First-principles data

transition-state theory with Eckart tunneling on ωB97M-V//ωB97X-D3(BJ) predicts that the gas-phase ligand exchange Cu(Me-amd) + BH3 → CuH + BH2N(C(CH3)(NCH3))(CH3) (Me-amd: N,N'-dimethylacetamidinate) (remark: not checked against measurements; in ωB97M-V at 300 °C it's limited by collisions, so only an upper bound; overstated, as the saddle lies below the reactants; the pair may be trapped as a complex) has a log10 per-collision reaction probability (HPL, 100 °C) of 0.0, a log10 per-collision reaction probability (HPL, 200 °C) of 0.0, a log10 per-collision reaction probability (HPL, 300 °C) of 0.0 and a log10 per-collision reaction probability (HPL, 400 °C) of 0.0.
optB88-vdW//rev-vdW-DF2 predicts that an adlayer of PF3 on Ni/Si-terminated NiSi(010) (axes b < a < c) (1.16 nm² cell) (remark: not checked against measurements; the surface itself rearranges; at best metastable in rev-vdW-DF2; a forced packing, past saturation) has an adsorption energy per adsorbate averaged over the adlayer, 6.9 per square nanometre, negative if bound of -0.40 eV.
HSE06 predicts that an O atom (bonded to 2 Hf at 1.89 to 2.03 Å with an angle of 113°; 4.5 Å from the defect's centre; 0.3 Å into the monoclinic HfO2 from the interface) at an O vacancy with added 2 H (charge 0; 0.3 Å into the amorphous SiO2 from the interface) in a stack of m-HfO2(001) on a-SiO2 (remark: one small model of the interface; atoms move off their sites) has an IAO atomic charge of oxygen in the electronic ground state of -0.70 e.
r2SCAN predicts that interstitial P (P_{i}) in ordered Hf0.5Zr0.5O2 (P21) (atomically ordered alloy) has a d_min(P–O), q = +5 of 1.69 angstrom, a d_min(P–O), q = +3 of 1.57 angstrom, a d_min(P–O), q = +1 of 1.67 angstrom and a d_min(P–O), q = -1 of 1.69 angstrom.
RPA+rSE@PBEsol//r2SCAN+rVV10 gives SiMe3(NMe2) adsorbed on Si(111), with one H on each top Si atom (molecular adsorption, coverage 0.87 nm⁻²) (remark: not checked against measurements) an E_ads (negative for stable adsorption) of -0.37 eV.
r2SCAN+rVV10 gives Mg-Ta co-doped wurtzite GaN with 25% Mg and 12.5% Ta on the cation sites (fully relaxed, single Ga30Mg12Ta6N48 SQS) a mean Born effective charge of Ga, ⊥ c of 2.73 e, a mean c-axis Born effective charge of Ga of 2.78 e, a mean Born effective charge of Ta, ⊥ c of 3.74 e, a mean c-axis Born effective charge of Ta of 4.25 e, a mean Born effective charge of Mg, ⊥ c of 1.85 e and a mean c-axis Born effective charge of Mg of 2.08 e.
r2SCAN predicts that a Ga atom (bonded to 5 O; to 4 O without the defect; 3.68 Å from the defect) at interstitial H (charge -1; as H on metal; nearest metals Ga at 1.6 Å, Zn at 1.8 Å, Zn at 2.8 Å, Ga at 2.9 Å and Ga at 2.9 Å) in amorphous gallium-zinc oxide (1:2 Ga:Zn) (remark: such values missed their lab check; a learned potential made the glass; usually not the lowest form at this charge) has a ⁷¹Ga quadrupole coupling constant (C_Q) of 15.4 MHz and a quadrupole asymmetry parameter η of 0.43.
r2SCAN + SOC + Boltzmann transport with a constant mean free path predicts that Ca4Ge3Ni4 (Cmcm) (crystal structure from r²SCAN, cell edges a, b, c in order of increasing length) (remark: not checked against measurements) has a relative resistivity change in a transverse magnetic field (orbital effect, averaged over three axes, B times mean free path of 100 T nm) of 4.8 %, a relative resistivity change in a transverse magnetic field (orbital effect, averaged over three axes, B times mean free path of 1000 T nm) of 100 %, a longitudinal orbital magnetoresistance Δρ/ρ at Bℓ = 100 T nm, averaged over three axes of 2.9 % and a longitudinal orbital magnetoresistance Δρ/ρ at Bℓ = 1000 T nm, averaged over three axes of 30 %.
optB88-vdW//rev-vdW-DF2 gives atomic Al adsorbed on Al/Ni-terminated NiAl(110) (remark: the same calculation in rev-vdW-DF2 missed its lab check) a ΔE_form vs. Al(s) of 0.12 eV.
HSE06 gives Nb5Si3 (I4/mcm) (geometry optimized at the r²SCAN level) a (ρ₀λ)_a, constant mean free path of 18.1 ×10⁻¹⁶ Ω m², a product of bulk resistivity and electron mean free path for current along c, with constant mean free path of 16.8 ×10⁻¹⁶ Ω m² and a ρλ (constant λ, from direction-averaged σ) of 17.6 ×10⁻¹⁶ Ω m².
transition-state theory on r2SCAN+rVV10 predicts that a full inhibitor layer of imidazole (bound by imidazole → imidazole*) on non-crystalline SiO2 with 4.1 surface OH groups per square nanometer (surface cell area 1.45 nm², 4.8 molecules nm⁻²) (remark: this method missed its lab check on layers' densities and losses; one patch of a glass that a learned potential made; the slab has a lower form; this layer may not form) has a decadic logarithm of the molecular desorption rate constant in s⁻¹ at 150 °C of 8.1, a decadic logarithm of the molecular desorption rate constant in s⁻¹ at 250 °C of 9.8, a decadic logarithm of the molecular desorption rate constant in s⁻¹ at 350 °C of 10.9 and a decadic logarithm of the molecular desorption rate constant in s⁻¹ at 450 °C of 11.7.
scalar-relativistic r2SCAN predicts that an isolated pair of neutral Ga and Cs atoms (lowest electronic state found, relative to the separate atoms) (remark: not checked against measurements) has a two-body interaction energy at 0.7 Å separation of 807.9 eV, a two-body interaction energy at 0.8 Å separation of 489.3 eV, a two-body interaction energy at 0.9 Å separation of 300.2 eV, a two-body interaction energy at 1 Å separation of 190.3 eV, a two-body interaction energy at 1.1 Å separation of 125.2 eV and a two-body interaction energy at 1.2 Å separation of 84.72 eV.
B2GP-PLYP-D3(BJ)//ωB97X-D3(BJ) gives the gas-phase dissociative ionization e⁻ + AlCl2(OSiMe3) → AlCl2 + OSiMe3⁺ (rearranged) + 2 e⁻ (remark: not checked against measurements) a thermochemical threshold at 0 K of 11.68 eV.
r2SCAN+rVV10 predicts that the removal of one surface atom as HfF4(g) on initially bare a-HfO2 with 5.0 HF adsorbed per nm² (1.20 nm² supercell) (remark: not checked against measurements; a rebuilt layer, which a real surface needn't reach; an upper bound; one patch of a glass that a learned potential made) has an energy of removal at the most favourable site found, using surface ligands where any are needed of 5.73 eV.
HSE06 gives nitrogen substituting for oxygen in amorphous indium zinc oxide with In:Zn = 2:1 (mean over 3 sites with 4 In around the replaced O) (remark: a learned potential made the glass; not checked against measurements, and a related check on crystals missed; the sites that gave a value needn't be typical) a reaction energy ΔE for V_O (charge 0) + ½N2 → filled site (charge -1) with E_F at the conduction band minimum (negative if favourable) of 1.68 eV.
r2SCAN molecular dynamics gives a knocked-on carbon atom in CSi (F-43m) (E_recoil = 29.7 eV, single run, T = 0 K, N = 184 atoms, CN = 4 (Si), PKA direction [-0.08 -1 -0.75], 33° off the PKA→Si bond vector, impact parameter b = 0.5 Å to C 3.0 Å ahead) an excess potential energy over the defect-free crystal at t = 24.18 fs of 18.18 eV, an excess potential energy over the defect-free crystal at t = 36.8 fs of 23.63 eV, an excess potential energy over the defect-free crystal at t = 54.89 fs of 23.48 eV, an excess potential energy over the defect-free crystal at t = 82.52 fs of 19.72 eV, an excess potential energy over the defect-free crystal at t = 121.45 fs of 22.05 eV and an excess potential energy over the defect-free crystal at t = 181.05 fs of 19.23 eV.
harmonic transition-state theory on rev-vdW-DF2 predicts that the reaction RhF5* → RhF4* + F* on Al/Rh-terminated RhAl(110) (remark: this method missed its lab check on barriers) has a log10 k_fwd (s⁻¹) at 200 °C of 12.4, a log10 k_fwd (s⁻¹) at 300 °C of 12.4, a log10 k_fwd (s⁻¹) at 400 °C of 12.4 and a base-10 logarithm of the per-site reverse rate constant in s⁻¹ at 300 °C and unit coverages of -1.5.
B2GP-PLYP-D3(BJ)//ωB97X-D3(BJ) gives the gas-phase ion-pair formation e⁻ + ZrCl3(OiPr) → ZrCl2(OiPr)⁺ + Cl⁻ + e⁻ (remark: not checked against measurements) a thermochemical threshold at 0 K of 8.48 eV.
r2SCAN gives a random wurtzite Ga0.5In0.5N alloy a mean Bader charge per In atom of 1.56 e, a mean Bader charge per Ga atom of 1.65 e and a mean Bader charge per N atom of -1.61 e.
RPBE//r2SCAN+rVV10 gives a full inhibitor layer of 3-hexyne (bound by hexyne → C6H9* + ½ H2) on pristine Cu(111) (surface cell area 1.48 nm², 2.7 molecules nm⁻²) (remark: r2SCAN+rVV10 missed its lab check on layers' densities and losses) an average energy change of the reaction per molecule of 1.28 eV and a reaction energy of putting back the most weakly held molecule of 1.92 eV.
rev-vdW-DF2 predicts that the decomposition of surface-bound COOH to surface-bound CO2 and hydrogen adatom on Ru(0001) (remark: not checked against measurements) has a ΔE_r (each adsorbed species calculated separately) of -0.15 eV.
harmonic transition-state theory on rev-vdW-DF2 predicts that splitting of chemisorbed SiBrCl3 into adsorbed SiCl3 and a bromine adatom on Si-terminated NbSi2(10-12) (remark: this method missed its lab check on barriers) has a log10 k_fwd (s⁻¹) at 200 °C of 9.0, a log10 k_fwd (s⁻¹) at 300 °C of 9.6, a log10 k_fwd (s⁻¹) at 400 °C of 10.0, a base-10 logarithm of the per-site reverse rate constant in s⁻¹ at 300 °C and unit coverages of -2.2 and a log10 of the reactive sticking coefficient at 300 °C of -3.5.
ωB97M-V//r2SCAN+rVV10 predicts that the reaction Zr* + 4 F* + 2 HCl(g) → Zr vacancy + ZrF2Cl2(g) + 2 HF(g) at a top Zr atom (originally bonded to 6 F) on ZrF4 (amorphous) (1.39 nm² supercell) (remark: r2SCAN+rVV10 missed its lab check on which materials etch; one site of one small amorphous model) has an energy of the overall reaction per atom removed of 3.41 eV.
HSE06 gives Hg on the Ga site (HgGa) in beta-Ga2O3 (C2/m) (lowest-energy configuration for each charge state) (remark: the supercell may bias an open shell's anisotropy; not checked against measurements) a change in defect formation energy at -1.5% volumetric strain under hydrostatic deformation, charge state 0 of 192 meV, a change in defect formation energy at +1.5% volumetric strain under hydrostatic deformation, charge state 0 of -188 meV, a strain-induced shift in formation energy under -2% in-plane biaxial strain on (001), charge state q = 0 of 376 meV, a strain-induced shift in formation energy under +2% in-plane biaxial strain on (001), charge state q = 0 of -395 meV, a strain-induced shift in formation energy for charge state q = 0, uniaxial stress along [100], ε = -1% of 16 meV and a strain-induced shift in formation energy for charge state q = 0, uniaxial stress along [100], ε = +1% of -18 meV.